Calculated properties

## CsKIn2Pb2 (P4mm), +1.12% shear strain between [100] and [001]
r2SCAN+rVV10 results
ΔE vs. the undeformed cell: 0.069 meV per atom
shearing stress: 0.056 GPa

## tetragonal barium peroxide, -1.5% (110) biaxial strain
PBEsol results
ΔE vs. the undeformed cell: 4.489 meV per atom
average in-plane stress (tensile positive): -2.788 GPa

## MgAg2GeSe4 (I-4), +1.6% uniaxial strain along [100]
r²SCAN results
ΔE vs. the undeformed cell: 0.548 meV per atom
uniaxial stress σ (positive in tension): 0.434 GPa

## zinc-blende HgSe (F-43m), +1% biaxial strain in the (110) plane
PBEsol results
ΔE vs. the undeformed cell: 1.297 meV per atom
average in-plane stress (tensile positive): 0.736 GPa

## Cs3F2Br (P-3m1), -4.5% biaxial strain in the (10-10) plane, other dimensions held
r²SCAN results
ΔE vs. the undeformed cell: 21.89 meV per atom
average in-plane stress (tensile positive): -2.674 GPa

## Rb$_2$CaCl$_2$I$_2$ (I4/mmm), -1% (001) biaxial strain
r²SCAN results
ΔE vs. the undeformed cell: 1.253 meV per atom
average in-plane stress (tensile positive): -0.536 GPa

## Ba$_4$Pt$_2$ZnCuSb$_4$ (Imm2), uniaxial ε_[001] = -3%, ε$_⊥$ = 0
PET-OMat-S (machine-learned potential) results
ΔE vs. the undeformed cell: 7.851 meV per atom
uniaxial stress σ (positive in tension): -2.830 GPa

## MgBe$_2$SeS$_2$ (Cc), under uniaxial strain of -1.2% in the [001] direction
PBEsol results
ΔE vs. the undeformed cell: 0.758 meV per atom
uniaxial stress σ (positive in tension): -1.146 GPa